formula & symmetry & case & expt. & theory & result \\
\hline
indium aluminum oxide In3AlO6 & R3 & +1.5% uniaxial strain along [1-100], other dimensions held & - & GGA-PBEsol & electron effective mass 0.20 m_e \\
SnGeBi4Te8 & C2/m & - & - & GFN1-xTB (tight binding) & volume 28.3 Å³/atom \\
scandium magnesium cadmium carbide Sc6MgCdC2 & Fm-3m & +3% biaxial strain in the (001) plane, other dimensions held & - & r²SCAN & density of states within about 0.2 eV of the Fermi level 1.044 states/eV per atom \\
sodium nickel oxide & Cmcm & spins alternating (010) planes & NaNiO2 (monoclinic low-temperature form, C2/m): density = 4.72 g/cm³ & GGA-PBEsol & density 4.797 g/cm³; mean distance to the nearest neighbour 2.007 Å \\
tantalum tungsten titanium nitride TaWTiN3 & P-6 & - & - & MACE-MPA-0 (machine-learned potential) & lowest optical phonon at the zone centre (negative if imaginary) 80.18 cm⁻¹ \\
Co8Si3Ge & Pm & -1% uniaxial strain along [010] & - & GGA-PBEsol & longest distance from Ge to its first shell of neighbours 2.554 Å; mean transverse strain 0.334 % \\
CuSiSb2 & P4/mmm & at 6 GPa & - & rSCAN & volume 18.8 Å³/atom \\
SnSSe & Cm & +0.8% biaxial strain in the (001) plane & - & PBE+D3(BJ) & hole mass (harmonic mean over directions) 0.653 m_e; energy relative to the unstrained cell 1.181 meV/atom; mean in-plane stress, positive in tension 0.985 GPa \\